Calculated properties

[r²SCAN] tetragonal LaTiBi(111) surface (P4/nmm): work function Φ = 3.30 eV
[r²SCAN] hexagonal Mn2AlC(10-12) surface (P6_3/mmc): work function Φ = 4.29 eV
[r²SCAN] trigonal Nb4Mn6BeZn(11-22) surface (P-3m1): work function Φ = 4.02 eV
[r²SCAN] MnB4 (Pnnm), (101) surface: work function Φ = 4.92 eV
[r²SCAN] tetragonal iron(II) oxide(101) surface (P4_2/mmc): work function Φ = 4.03 eV; vs experiment: FeO (NaCl type, Fm-3m): work function = 3.85 eV
[r²SCAN] tetragonal Pd2PtCuHg2(110) surface (P4mm): work function Φ = 4.72 eV
[r²SCAN] low-temperature Mn4Al11(110) surface: work function Φ = 4.36 eV
[r²SCAN] monoclinic iron monosilicide(31-2) surface (C2/m): work function Φ = 4.70 eV
[r²SCAN] orthorhombic Co2MnSi(001) surface (Cmcm): work function Φ = 4.61 eV
[PBEsol] rhombohedral Re3Si(11-23) surface (R-3c): work function Φ = 4.95 eV
[r²SCAN] hexagonal Co2Rh(11-20) surface (P6_3/mmc): work function Φ = 4.46 eV
[r²SCAN] tetragonal YTh2MnC3(211) surface (P4/mmm): work function Φ = 2.73 eV
[r²SCAN] VRh (I41/amd), (111) surface: work function Φ = 4.26 eV
[r²SCAN] trigonal ScMo2Re2C4(01-11) surface (P-3m1): work function Φ = 4.22 eV
[r²SCAN] Nb3O (R-3c), (10-14) surface: work function Φ = 3.63 eV
[r²SCAN] tetragonal BaTi2Sb2(001) surface (I4/mmm): work function Φ = 1.37 eV